Computed values

With r²SCAN+U, we obtain for orthorhombic perovskite terbium cobaltite a root-mean-square displacement of Tb along one axis at 298 K of 0.060 angstrom, a root-mean-square displacement of Co along one axis at 298 K of 0.050 angstrom and a root-mean-square displacement of O along one axis at 298 K of 0.068 angstrom.

With r²SCAN+rVV10, we obtain for orthorhombic V4SiTe4 (Pbam, no. 55) a root-mean-square displacement of V along one axis at 298 K of 0.085 angstrom, a root-mean-square displacement of Si along one axis at 298 K of 0.077 angstrom and a root-mean-square displacement of Te along one axis at 298 K of 0.102 angstrom.

Calculations on orthorhombic VYS3 (Pnma, no. 62) with r²SCAN yield a root-mean-square displacement of Y along one axis at 298 K of 0.093 angstrom, a root-mean-square displacement of V along one axis at 298 K of 0.082 angstrom and a root-mean-square displacement of S along one axis at 298 K of 0.087 angstrom.

With r²SCAN+rVV10, we obtain for orthorhombic SnZrS3 (Pnma, no. 62) a root-mean-square displacement of Zr along one axis at 298 K of 0.102 angstrom, a root-mean-square displacement of Sn along one axis at 298 K of 0.138 angstrom and a root-mean-square displacement of S along one axis at 298 K of 0.106 angstrom.

With r²SCAN, we obtain for MgMn5Se6 (C2/m) a root-mean-square displacement of Mg along one axis at 298 K of 0.109 angstrom, a root-mean-square displacement of Mn along one axis at 298 K of 0.113 angstrom and a root-mean-square displacement of Se along one axis at 298 K of 0.092 angstrom.

Calculations on LaPtO3 (Pbcm) with r²SCAN yield a root-mean-square displacement of La along one axis at 298 K of 0.078 angstrom, a root-mean-square displacement of Pt along one axis at 298 K of 0.068 angstrom and a root-mean-square displacement of O along one axis at 298 K of 0.091 angstrom.

Calculations on rhombohedral InAsF6 (R-3, no. 148) with r²SCAN yield a root-mean-square displacement of In along one axis at 298 K of 0.244 angstrom, a root-mean-square displacement of As along one axis at 298 K of 0.162 angstrom and a root-mean-square displacement of F along one axis at 298 K of 0.220 angstrom.

Calculations on trigonal CrZnKF6 (P-31c, no. 163) with r²SCAN+U yield a root-mean-square displacement of K along one axis at 298 K of 0.133 angstrom, a root-mean-square displacement of Zn along one axis at 298 K of 0.114 angstrom, a root-mean-square displacement of Cr along one axis at 298 K of 0.106 angstrom and a root-mean-square displacement of F along one axis at 298 K of 0.137 angstrom.

With r²SCAN, we obtain for Sc3NiC4 (Immm) a root-mean-square displacement of Sc along one axis at 298 K of 0.058 angstrom, a root-mean-square displacement of Ni along one axis at 298 K of 0.057 angstrom and a root-mean-square displacement of C along one axis at 298 K of 0.067 angstrom.

With r²SCAN, we obtain for monoclinic V2CoS4 (C2/m, no. 12) a root-mean-square displacement of Co along one axis at 298 K of 0.094 angstrom, a root-mean-square displacement of V along one axis at 298 K of 0.074 angstrom and a root-mean-square displacement of S along one axis at 298 K of 0.075 angstrom.

Calculations on monoclinic Sc2MnCoO6 (P2_1/c, no. 14) with r²SCAN+U yield a root-mean-square displacement of Co along one axis at 298 K of 0.067 angstrom, a root-mean-square displacement of Mn along one axis at 298 K of 0.055 angstrom, a root-mean-square displacement of Sc along one axis at 298 K of 0.072 angstrom and a root-mean-square displacement of O along one axis at 298 K of 0.078 angstrom.

With r²SCAN, we obtain for cubic InSc2S4 (Fd-3m, no. 227) a root-mean-square displacement of Sc along one axis at 298 K of 0.103 angstrom, a root-mean-square displacement of In along one axis at 298 K of 0.103 angstrom and a root-mean-square displacement of S along one axis at 298 K of 0.102 angstrom.

With r²SCAN+U, we obtain for monoclinic SnFeLaSrO6 (Pc, no. 7) a root-mean-square displacement of Sr along one axis at 298 K of 0.080 angstrom, a root-mean-square displacement of La along one axis at 298 K of 0.074 angstrom, a root-mean-square displacement of Fe along one axis at 298 K of 0.063 angstrom, a root-mean-square displacement of Sn along one axis at 298 K of 0.055 angstrom and a root-mean-square displacement of O along one axis at 298 K of 0.085 angstrom.

Calculations on Bi2Si3O9 (P63/m) with r²SCAN yield a root-mean-square displacement of Bi along one axis at 298 K of 0.081 angstrom, a root-mean-square displacement of Si along one axis at 298 K of 0.072 angstrom and a root-mean-square displacement of O along one axis at 298 K of 0.102 angstrom.

Calculations on tetragonal InZn2AgTe4 (I-42m, no. 121) with r²SCAN+rVV10 yield a root-mean-square displacement of Ag along one axis at 298 K of 0.158 angstrom, a root-mean-square displacement of Zn along one axis at 298 K of 0.135 angstrom, a root-mean-square displacement of In along one axis at 298 K of 0.124 angstrom and a root-mean-square displacement of Te along one axis at 298 K of 0.118 angstrom.

Calculations on double perovskite InSr2SbO6 with r²SCAN yield a root-mean-square displacement of Sr along one axis at 298 K of 0.083 angstrom, a root-mean-square displacement of In along one axis at 298 K of 0.059 angstrom, a root-mean-square displacement of Sb along one axis at 298 K of 0.053 angstrom and a root-mean-square displacement of O along one axis at 298 K of 0.089 angstrom.

Calculations on GeTa2O6 (Cc) with r²SCAN yield a root-mean-square displacement of Ge along one axis at 298 K of 0.085 angstrom, a root-mean-square displacement of Ta along one axis at 298 K of 0.059 angstrom and a root-mean-square displacement of O along one axis at 298 K of 0.081 angstrom.

With r²SCAN, we obtain for CaRuO4 (I41/amd) a root-mean-square displacement of Ca along one axis at 298 K of 0.104 angstrom, a root-mean-square displacement of Ru along one axis at 298 K of 0.096 angstrom and a root-mean-square displacement of O along one axis at 298 K of 0.133 angstrom.

Calculations on monoclinic terbium disulfide (P2_1/c, no. 14) with r²SCAN yield a root-mean-square displacement of Tb along one axis at 298 K of 0.081 angstrom and a root-mean-square displacement of S along one axis at 298 K of 0.085 angstrom.

Calculations on InBS2 (R-3m) with r²SCAN yield a root-mean-square displacement of In along one axis at 298 K of 0.196 angstrom, a root-mean-square displacement of B along one axis at 298 K of 0.120 angstrom and a root-mean-square displacement of S along one axis at 298 K of 0.125 angstrom.

Calculations on 2H-AgGaO2 (P63/mmc) with r²SCAN yield a root-mean-square displacement of Ag along one axis at 298 K of 0.088 angstrom, a root-mean-square displacement of Ga along one axis at 298 K of 0.066 angstrom and a root-mean-square displacement of O along one axis at 298 K of 0.072 angstrom.

Calculations on MgF2 (Pa-3) with r²SCAN yield a root-mean-square displacement of Mg along one axis at 298 K of 0.078 angstrom and a root-mean-square displacement of F along one axis at 298 K of 0.086 angstrom.

With r²SCAN, we obtain for δ-aluminum hydroxide a root-mean-square displacement of Al along one axis at 298 K of 0.060 angstrom, a root-mean-square displacement of O along one axis at 298 K of 0.072 angstrom and a root-mean-square displacement of H along one axis at 298 K of 0.136 angstrom.

With r²SCAN, we obtain for monoclinic NbLi5O5 (C2/c, no. 15) a root-mean-square displacement of Li along one axis at 298 K of 0.111 angstrom, a root-mean-square displacement of Nb along one axis at 298 K of 0.066 angstrom and a root-mean-square displacement of O along one axis at 298 K of 0.092 angstrom.

With r²SCAN+U, we obtain for orthorhombic FeLiSe4O10 (Pnc2, no. 30) a root-mean-square displacement of Li along one axis at 298 K of 0.138 angstrom, a root-mean-square displacement of Fe along one axis at 298 K of 0.083 angstrom, a root-mean-square displacement of Se along one axis at 298 K of 0.087 angstrom and a root-mean-square displacement of O along one axis at 298 K of 0.112 angstrom.

Calculations on Hf3GaC2 (P63/mmc) with r²SCAN yield a root-mean-square displacement of Hf along one axis at 298 K of 0.051 angstrom, a root-mean-square displacement of Ga along one axis at 298 K of 0.108 angstrom and a root-mean-square displacement of C along one axis at 298 K of 0.061 angstrom.

With r²SCAN, we obtain for rhombohedral InCuF6 (R-3, no. 148) a root-mean-square displacement of Cu along one axis at 298 K of 0.076 angstrom, a root-mean-square displacement of In along one axis at 298 K of 0.081 angstrom and a root-mean-square displacement of F along one axis at 298 K of 0.110 angstrom.

With r²SCAN, we obtain for monoclinic TaLa2KO6 (C2/m, no. 12) a root-mean-square displacement of K along one axis at 298 K of 0.111 angstrom, a root-mean-square displacement of La along one axis at 298 K of 0.070 angstrom, a root-mean-square displacement of Ta along one axis at 298 K of 0.064 angstrom and a root-mean-square displacement of O along one axis at 298 K of 0.090 angstrom.

Calculations on GeTe2F12 (Pnnm) with r²SCAN+rVV10 yield a root-mean-square displacement of Ge along one axis at 298 K of 0.123 angstrom, a root-mean-square displacement of Te along one axis at 298 K of 0.134 angstrom and a root-mean-square displacement of F along one axis at 298 K of 0.169 angstrom.

With r²SCAN, we obtain for monoclinic Ta6S a root-mean-square displacement of Ta along one axis at 298 K of 0.061 angstrom and a root-mean-square displacement of S along one axis at 298 K of 0.068 angstrom.

With r²SCAN, we obtain for AgBS2 (I-42d) a root-mean-square displacement of Ag along one axis at 298 K of 0.137 angstrom, a root-mean-square displacement of B along one axis at 298 K of 0.090 angstrom and a root-mean-square displacement of S along one axis at 298 K of 0.093 angstrom.

Calculations on monoclinic GaNiZnO4 (C2/c, no. 15) with r²SCAN+U yield a root-mean-square displacement of Zn along one axis at 298 K of 0.071 angstrom, a root-mean-square displacement of Ni along one axis at 298 K of 0.057 angstrom, a root-mean-square displacement of Ga along one axis at 298 K of 0.063 angstrom and a root-mean-square displacement of O along one axis at 298 K of 0.068 angstrom.